DFT results

crystal & space group & theory & result \\
\hline
Sr3LaNi2O8 & Amm2 & r²SCAN+U & shortest Ni–O bond length 1.91 angstrom; shortest La–O bond length 2.42 angstrom; shortest Sr–O bond length 2.47 angstrom \\
Co3(PO4)2·H2O & P21/c, #14 & r²SCAN+U & shortest H–O bond length 0.98 angstrom; shortest P–O bond length 1.51 angstrom; shortest Co–O bond length 1.92 angstrom \\